DFT results

Formula & Symmetry & Method & Remark & Result \\
\hline
In2Ga3AlP6 & No. 156 & DFT-PBEsol & - & directionally averaged hole effective mass (harmonic mean) 0.274 m_e; Voigt–Reuss–Hill shear modulus 41.94 GPa; Young's modulus E in the Hill approximation 106.5 GPa; c11 136.2 GPa; c12 51.35 GPa \\
Na2Ag2Cl3Br & P4/mmm & AM05 & - & directionally averaged hole effective mass (harmonic mean) 0.569 m_e; maximum phonon frequency at Γ (simulation cell) 202.7 cm^-1; Na4Cl3Br–Ag4Cl3Br mixing energy (Pm-3m endmembers as reference) 10.07 meV atom⁻¹ \\
Al3GaSe2S2 & Pm & DFT (r2SCAN) & - & directionally averaged hole effective mass (harmonic mean) 0.573 m_e \\
Ca5Bi2O2 & P4/mmm & WC & - & directionally averaged hole effective mass (harmonic mean) 0.172 m_e; maximum phonon frequency at Γ (simulation cell) 429.9 cm^-1 \\
HgAlSBr & No. 156 & vdW-DF3-opt2 & - & directionally averaged hole effective mass (harmonic mean) 0.626 m_e \\
Zn2SnSe4 & No. 111 & hybrid DFT (HSE06) & - & directionally averaged hole effective mass (harmonic mean) 0.366 m_e \\
Hg3Se2Te & C2 & DFT-PBEsol & - & directionally averaged hole effective mass (harmonic mean) 0.613 m_e; Voigt–Reuss–Hill shear modulus 14.24 GPa; Young's modulus E in the Hill approximation 36.72 GPa; VRH Poisson's ratio 0.290; longitudinal sound velocity vl (polycrystalline) 2.304 km s⁻¹ \\
SrBi2Al2O7 & No. 155 & MS-PBEl & doubtful & directionally averaged hole effective mass (harmonic mean) 4.759 m_e \\
Mg2CdZnTe4 & No. 38 & HLE16 & - & directionally averaged hole effective mass (harmonic mean) 0.477 m_e \\
Pb3Sn2SeTe4 & No. 166 & DFT (r2SCAN) & - & directionally averaged hole effective mass (harmonic mean) 0.094 m_e \\
Ga2SSe2 & Cm & DFT (r2SCAN) & - & directionally averaged hole effective mass (harmonic mean) 0.821 m_e \\
Al5Sb3Se3 & No. 25 & DFT (LDA) & - & directionally averaged hole effective mass (harmonic mean) 0.262 m_e \\